{"compound": "Hf5Mn4Ga", "space_group": "P4/mmm, no. 123", "system": "(110) surface, film 4.5 angstroms in thickness", "method": "PBEsol+DMFT", "largest lasting moment of a d shell in the paramagnet [μB]": 2.438, "largest instantaneous moment of a d shell [μB]": 2.949}
{"compound": "scheelite-type ScVO4", "space_group": "I41/a", "system": "Nb substituting for Sc, 1 in 8", "method": "PBEsol+U", "net spin moment of the cell [μB]": 1.999, "largest spin moment on one atom [μB]": 0.982}
{"compound": "Cs4RuO4", "space_group": "I4/m", "system": "Br substituting for O, 1 in 16", "method": "r²SCAN+D3(BJ)-ATM", "remark": "not the ground state; doubtful: the moment doesn't fit the electron count, so bands are partly filled on this k-mesh", "theoretical widest gap near the Fermi level [eV]": 0.694, "theoretical gap between filled and empty levels [eV]": 0.000}
{"compound": "Ni2AgCuIn2", "space_group": "P3m1, no. 156", "system": "(11-20) surface, film 4.3 angstroms in thickness", "method": "DFT-LDA", "density of states within about 0.2 eV of the Fermi level [states/eV per atom]": 0.702}